Calculated properties

TiN in Fm-3m, He trapped at a vacancy of N, He coordination: 3 Ti + 3 N | DFT-r2SCAN | Bader charge on He: -0.15 e | volume of the He atom's Bader basin: 4.3 Å3
wurtzite Al0.75Sc0.25N with Ca on 2.08% of the cation sites and Zr on 2.08% of the cation sites, stress-free, one quasi-random Al34Sc12ZrCaN48 cell | DFT-PBEsol | ε_⊥(0) relative to c at fixed strain: 9.89 | ε_∥(0) for E ∥ c at fixed strain: 13.30
native oxide of tungsten, modeled as amorphous WO3 with 4.1 OH per nm², reaction MoF6 → MoF5* + F*, slab cell with a surface area of 1.46 nm² | r2SCAN+rVV10 (remark: this method missed its lab check on barriers; from a constrained structure, not a true saddle; one patch of a glass that a learned potential made) | saddle-point energy relative to the isolated reactants: -0.87 eV
amorphous In-Ga-Zn oxide (In:Ga:Zn = 5:1:3), Ga atom (bonded to 4 O; 3.43 Å from the defect) at an O vacancy (charge 0; the missing O was bonded to 1 Ga and 2 Zn; nearest metals Ga at 1.6 Å, Zn at 1.7 Å, Zn at 1.8 Å, In at 3.0 Å and Ga at 3.4 Å) | LAK on r2SCAN geometries (remark: such values missed their lab check; a learned potential made the glass) | gallium-71 quadrupolar coupling C_Q: -10.7 MHz
hydroxyl-covered hexagonal La2O3(0001) bearing 10.0 OH groups per square nanometer, surface O atom (bonded to 5 La; 3.2 Å below the surface's top heavy atom; one of 4 alike) | r2SCAN on r2SCAN+rVV10 geometries (remark: one of several forms of this termination; the surface is metastable, as it has a lower form; a little less sure, as it converged slowly) | Bader charge on core-ionised O, counting the hole's positive charge: -0.84 e
the reaction MoF5(g) + 13/2 SiH2Cl2(g) → MoSi2(s) + 13/4 SiCl4(g) + 5/4 SiF4(g) + 13/2 H2(g) | r2SCAN+rVV10//rev-vdW-DF2 (remark: this method missed its lab check, putting depositions too far uphill) | electronic energy change of the reaction, ΔE: -7.90 eV | Gibbs free energy change at 200 °C for gaseous reactants and products each at 1 bar: -8.92 eV | Gibbs free energy change at 300 °C for gaseous reactants and products each at 1 bar: -9.09 eV | Gibbs free energy change at 400 °C for gaseous reactants and products each at 1 bar: -9.27 eV
amorphous In-Ga-Zn oxide (In:Ga:Zn = 5:1:6), O atom (bonded to 2 In, 1 Ga and 1 Zn; 3.26 Å from the defect) at an O vacancy (charge +2; the missing O was bonded to 1 In and 3 Zn; nearest metals Zn at 2.0 Å, In at 2.3 Å, Zn at 2.4 Å, Zn at 2.5 Å and In at 3.6 Å) | DFT-r2SCAN (remark: not checked against measurements; a learned potential made the glass; without the cell's charged background, about 0.2 eV higher per unit of positive charge; with the core hole its sign may differ) | O 1s binding energy shift in the initial-state approximation, relative to the O mean in the pristine film: 0.46 eV | initial-state contribution to the O 1s binding energy shift, referenced to the same atom with no defect present: 0.27 eV
clean Ru(0001), inhibitor layer of hexanethiol (bound by HexSH → C6H13S* + ½ H2), slab cell with a surface area of 1.57 nm² | RPBE//r2SCAN+rVV10 (remark: r2SCAN+rVV10 missed its lab check on layers' densities and losses) | differential reaction energy per molecule between coverages of 3.8 and 4.4 nm⁻²: -0.07 eV | differential reaction energy per molecule between coverages of 4.4 and 5.1 nm⁻²: 0.33 eV | differential reaction energy per molecule between coverages of 5.1 and 5.7 nm⁻²: -0.63 eV | differential reaction energy per molecule between coverages of 5.7 and 6.3 nm⁻²: 4.77 eV
NH2/NH-terminated amorphous Si3N4 (4.3 NH2/nm², 4.3 NH/nm²), tricarbonyl(cycloheptatriene)molybdenum adsorbed on a full inhibitor layer of butanal (bound by butanal → C4H8O*; 0.9 per nm²), cell footprint 1.16 nm², gas pressure set to 10 Pa | transition-state theory on optB88-vdW//r2SCAN+rVV10 (remark: not checked against measurements; one patch of a glass that a learned potential made; the slab has a lower form; with estimated vibrations) | common logarithm of the fraction of sites occupied by the intact molecule at equilibrium at 250 °C, disregarding reactions: -4.4
silicon dangling bond back-bonded to three nitrogen atoms near the interface of Si3N4 on polar GaN faces, 1.0 Å into the amorphous Si3N4 from interface 2, the N face, (000-1), of GaN against Si3N4, total charge 0, reaction: Si-H + NH3 → Si-NH2 + H2 | HISS (remark: one path at one site in one model; not checked against measurements) | initial-state energy relative to the isolated neutral passivated site and gas-phase NH3: 0.31 eV | energy of the transition state with respect to a lone neutral passivated site and a free NH3 molecule: 2.60 eV | relative energy of the final state (zero = neutral passivated site alone + NH3 gas): 1.28 eV
Os grown pseudomorphically on Ni(111) | rev-vdW-DF2 (remark: the same calculation in r2SCAN+rVV10 missed its lab check on wetting) | film growth energy per atom for ML 1 with unstrained bulk metal as the reference (negative sign = wetting): 1.00 eV | surface energy change Δγ at 1 ML, with the film metal referenced to its bulk: 3.02 J/m^2 | average energy per atom to desorb the whole first monolayer as free atoms: 7.71 eV | energy per atom to bury the first monolayer beneath the top substrate layer: 0.01 eV
RuSi in Pm-3m, C at an interstitial site, C at the most stable site, with 2 Si and 4 Ru neighbors, relative to diamond | DFT-r2SCAN (remark: not checked against measurements) | solution energy E_sol excluding zero-point energy: 3.53 eV
4H-SiC, carbon divacancy, 4H polytype, charge +1, spin 1/2, on the hexagonal site of C and the quasi-cubic site of C, about Cs symmetry, nucleus: C with 4 Si at 1.86 to 1.90 Å, 1.86 Å from the atom with the most spin, mean of 2 alike | DFT-HSE06 | ¹³C Fermi contact term a: 26.0 MHz | axial component b of the carbon-13 hyperfine tensor (A∥ = a + 2b): 5.47 MHz | integrated spin magnetization in the atom's Voronoi volume: 0.055 electrons | s-orbital spin population in the atom's PAW sphere: 0.004 electrons | spin-up minus spin-down p occupation in the atom's PAW sphere: 0.028 electrons
CH3F adsorbed on bare Si(100), with buckled dimers (p(2×2)), coverage 0.85 per nm², intact | r2SCAN+rVV10 | net QTAIM charge of the adsorbate: -0.06 e | vacuum energy level shift on adsorption: -0.46 eV
amorphous HfO2 sandwiched between TiN(001) electrodes with 5.2 additional O atoms/nm², Hf atom (bonded to 7 O at 2.02 to 2.32 Å; 3.1 Å from the defect's centre; 3.1 Å into the amorphous HfO2 from the electrode's outer plane) at Al on N's site (0.7 Å outside the electrode's outer plane) in a stack | PBEsol ΔSCF on r2SCAN geometries (remark: atoms' shifts narrowly missed their lab check; one small model of the interface; the stack has a lower, rebuilt form; includes a wider rearrangement of the stack; atoms move off their sites; the frozen core made Hf's shifts 21% too large in test molecules) | ΔE_B(Hf 4f) relative to the same atom in the defect-free system: -0.09 eV | Hf 4f binding-energy shift excluding final-state screening, vs. the same atom with no defect: -0.11 eV | screening part of the defect-induced Hf 4f core-level shift (same atom, with vs. without the defect): 0.02 eV
Cu in Fm-3m, Ta on Cu's site at the 1/2⟨110⟩ edge dislocation, b = 1/2⟨110⟩, line direction ⟨112⟩, slip plane (111), defect spacing of 8.7 Å along the line | DFT-PBEsol | Ta nearest-neighbour distance at the dislocation core: 2.53 angstrom | Loewdin partial charge of the tantalum atom at the dislocation core: -0.55 e | distance of the lowest-energy site from the dislocation core centre: 4.3 angstrom | excess Voronoi volume of its most stable site in the clean dislocation core: 5.9 %
free pair of neutral zinc and tantalum atoms, lowest state found, referenced to the free atoms | scalar-relativistic r2SCAN (remark: not checked against measurements) | interaction energy ΔE_int at 0.35 Å: 7719.1 eV | interaction energy ΔE_int at 0.4 Å: 5197.6 eV | interaction energy ΔE_int at 0.45 Å: 3629.2 eV | interaction energy ΔE_int at 0.5 Å: 2603.2 eV | interaction energy ΔE_int at 0.6 Å: 1389.8 eV | interaction energy ΔE_int at 0.7 Å: 754.3 eV
gas-phase dissociation HfCl2(NMe2) → HfCl2 + NMe2 | r2SCAN-D4//ωB97X-D3(BJ) (remark: not checked against measurements) | 0 K bond dissociation energy: 4.16 eV
gaseous CuCl(N2), name: chloro(dinitrogen)copper | binary-encounter-Bethe (BEB) theory on Hartree-Fock orbitals with an ωB97M-V threshold (remark: not checked against measurements; Hartree-Fock's electronic state may differ from DFT's) | total ionization cross section at an incident electron energy of 70 eV: 8.68 Å² | total ionization cross section at an incident electron energy of 100 eV: 8.81 Å² | total ionization cross section at an incident electron energy of 200 eV: 7.65 Å² | total ionization cross section at an incident electron energy of 500 eV: 4.99 Å² | total ionization cross section at an incident electron energy of 1000 eV: 3.20 Å²
amorphous SiO2 with 4.1 Si-CH3 per nm², surface Si atom (bonded to 2 O and C, and to F of the adsorbate; 1.9 Å below the adsorbate-free surface's top heavy atom) beside reacted F2 (split into F (on Si) and CH3F (with CH3 from the slab, with no bond to the surface)), coverage 0.69 per nm² | PBEsol ΔSCF on r2SCAN+rVV10 geometries (remark: its lab check passed, but had no case like this; one small patch, and a learned potential made the glass; other products may be lower) | E_B(Si 2p3/2) (adsorbate-free surface E_vac = 0, calibrated to one experimental line): 107.52 eV | binding energy offset of the silicon 2p3/2 photoemission peak from the substrate's own peak: -0.31 eV
gas-phase ion-pair formation e⁻ + ZnH(OMe) → Zn(OMe)⁺ + H⁻ + e⁻ | r2SCAN-D4//ωB97X-D3(BJ) (remark: not checked against measurements) | thermodynamic energy threshold E_thr at 0 K: 11.18 eV
gaseous SnH2(thf)⁺, doublet, in loosely held pieces, cation of: dihydrido(tetrahydrofuran)tin | ωB97X-D3(BJ) | zero-point energy correction: 3.598 eV
In/Nb co-doped tetragonal HfO2 (P42/nmc) with 3.12% In and 3.12% Nb on the cation sites, zero stress, one Hf30InNbO64 special quasirandom structure (SQS) | DFT-HSE06 (remark: not checked against measurements; the tetragonal cell is distorted, and is tetragonal only on average) | theoretical E_gap (counting any defect levels): 5.06 eV
non-crystalline TiO2 with 4.1 surface OH groups per square nanometer, H2O adsorbed on a full inhibitor layer of (dimethylamino)trimethylsilane (bound by SiMe3(NMe2) + H* → SiC3H9* + C2H7N; 3.4 per nm²), slab cell with a surface area of 1.46 nm² | transition-state theory on r2SCAN+rVV10 (remark: this method missed its lab check on layers' densities and losses; one patch of a glass that a learned potential made) | Arrhenius activation energy E_a,des for desorption of the intact molecule, T = 250 °C: 0.36 eV | log10 of the frequency factor for molecular desorption in s⁻¹ at 250 °C: 15.1 | log10[k_des,mol (s⁻¹)] at 150 °C: 10.8 | log10[k_des,mol (s⁻¹)] at 250 °C: 11.7 | log10[k_des,mol (s⁻¹)] at 350 °C: 12.2 | log10[k_des,mol (s⁻¹)] at 450 °C: 12.6